Computed values

F-43m GaP host with sulfur incorporated at 3.12% of the phosphorus lattice positions (7.7×10²⁰ cm⁻³), periodic array of neutral dopants, at the undoped r2SCAN lattice, no spin-orbit coupling / TASK on r2SCAN geometries (remark: not checked against measurements) / rigid-band Fermi level above the CBM of the pristine host at the same electron density: 0.220 eV / rigid-band density of states at the Fermi level of the undoped host at the same electron concentration: 6.2e+21 per eV per cm³
second intermediate formed when the Si–O bond of the SiO2 cluster model Si(OH)F2–OSiH3 is cleaved by acid hydrolysis with H3O⁺ in water, 2 further explicit waters, etchant at 1 mol/L, associative path; at this point: adduct / ωB97M-V/SMD//B3LYP-D4 / Si–O(leaving group) Wiberg bond index: 0.44 / IAO charge on the central Si atom: 2.01 e / intrinsic atomic orbital (IAO) charge of the departing oxygen: -0.86 e
4H-silicon carbide, Be(Si)–Be(Si), 4H polytype, charge -1, spin 1/2, on the hexagonal site of Si and the hexagonal site of Si, about C1 symmetry, nucleus: Si with 4 C at 1.84 to 1.93 Å, 1.87 Å from the atom with the most spin / PBEsol on HSE06 geometries / Voronoi atomic spin population ρ: 0.007 electrons
elementary step SiH3SiH2SiH2(ad) → SiH3SiH2(ad) + SiH2(ad) on HfSi(210) terminated by Si atoms (axis order b < c < a) / rev-vdW-DF2 (remark: not checked against measurements; an adsorbate has partly split) / ΔE_r (each adsorbed species calculated separately): -0.27 eV
antiparallel bilayer of Bi2Se3 sliding from AbCaB CbAcB to AbCaB AcBaC stacking, sites lettered from the bottom, anions in capitals / DFT-LDA (remark: not checked against measurements) / lattice constant set equal to that of the freestanding monolayer: 4.077 angstrom / change in the potential step ΔV = V(vacuum above) − V(vacuum below): -68.1 mV / switchable 2D polarization (half the absolute change in out-of-plane dipole moment per unit area): 0.302 pC/m / barrier to relative in-plane translation of the layers: 34.75 meV per unit cell / energy barrier per unit area for interlayer sliding: 2.414 meV Å⁻² / maximum lateral force per unit area during interlayer sliding: 529 MPa
HZO (HfZrO4) in Pc, #7, Y(Hf)–Sr(Hf), polar orthorhombic phase, Hf and Zr in alternate (001) planes, charge 0, spin 1/2, about C1 symmetry, nucleus: O with 2 Zr at 2.07 to 2.08 Å, 1 Y at 2.25 Å and 1 Sr at 2.86 Å, 2.63 Å from the atom with the most spin / r2SCAN on HSE06 geometries (remark: a lower, rearranged state exists) / oxygen-17 quadrupole coupling constant (QCC): 1.11 MHz / Voronoi atomic spin population ρ: 0.065 electrons
amorphous In-Ga oxide (In:Ga = 1:2), In atom (bonded to 6 O; 3.55 Å from the defect) at an O vacancy (charge +2; the missing O was bonded to 2 In and 1 Ga; nearest metals Ga at 2.2 Å, In at 2.5 Å, Ga at 2.5 Å, In at 2.9 Å and In at 3.5 Å) / HSE06 on r2SCAN geometries (remark: such values missed their lab check, which had only other elements; a learned potential made the glass) / quadrupole coupling constant C_Q of ¹¹⁵In: 180 MHz
α-Al2O3 in R-3c, C on Al's site next to Si on Al's site, charge +1, C3 symmetry / HSE06 at r2SCAN's lattice / mean C–O distance (defect C to 3 O neighbours): 1.389 angstrom / mean Si–O distance (defect Si to 3 O neighbours): 1.760 angstrom
hydroxyl-terminated wurtzite ZnO(0001) with bridging OH at a surface density of 5.6 nm⁻², surface O atom (bonded to Zn, and to Cl of the adsorbate; accepting an H bond from O; 0.7 Å above the adsorbate-free surface's top heavy atom) beside reacted Cl2 (split into Cl (on Zn) and Cl (on O and Zn)), coverage 0.92 per nm² / HSE06 ΔSCF on r2SCAN+rVV10 geometries (remark: its lab check passed, but had no case like this; the slab has an unscreened polarization field; the slab's own field lowers the top's lines by roughly 0.2 eV against the substrate's; other products may be lower; less sure, as electrons probably drifted into a level that the hole pulls down) / O 1s binding energy (referenced to the vacuum level of the adsorbate-free surface, calibrated to one measured line): 534.68 eV / ΔBE(O 1s) vs. the substrate peak: 1.57 eV
the reaction SiH3CH3* → CH3* + SiH3* on Ni-terminated δ-Ni2Si(100) (axes b < a < c) precovered with 7.6 CH3 per nm², 1.05 nm² cell / RPBE//rev-vdW-DF2 (remark: the layer rearranges into a higher form than its reference, and a lower one may exist; the search may have missed a lower arrangement of the layer; only an estimate, as no saddle converged; it binds differently on the clean surface; the clean surface's value is doubtful) / transition-state energy relative to that on the clean surface, both referenced to the gas phase: 3.56 eV
PbSnSeTe in SnS-type monolayer form, Sn and Te up, Pb and Se down, uniform polarization reversal at fixed lattice, s is the path length over all atoms / r2SCAN+rVV10 (remark: not checked against measurements) / polar displacement of the metal atoms along the armchair direction at s = 0.04 Å: 0.12 angstrom / polar displacement of the metal atoms along the armchair direction at s = 0.09 Å: 0.09 angstrom / polar displacement of the metal atoms along the armchair direction at s = 0.13 Å: 0.06 angstrom / polar displacement of the metal atoms along the armchair direction at s = 0.17 Å: 0.02 angstrom / polar displacement of the metal atoms along the armchair direction at s = 0.21 Å: -0.01 angstrom / polar displacement of the metal atoms along the armchair direction at s = 0.27 Å: -0.06 angstrom
V_O with added N near the a-La2O3/a-HfO2 interface, 0.5 Å into the amorphous HfO2 from interface 1 / TASK (remark: one site in one model; includes a wider rearrangement of the stack; the same calculation in HSE06 missed its lab check) / E(+5/+4) − E_V, with E_V of amorphous La2O3: 0.43 eV / E(+4/+3) − E_V, with E_V of amorphous La2O3: 1.72 eV / E(+4/-1) − E_V, with E_V of amorphous La2O3: 0.92 eV / E(+3/+1) − E_V, with E_V of amorphous La2O3: 0.75 eV / E(+1/-1) − E_V, with E_V of amorphous La2O3: 0.68 eV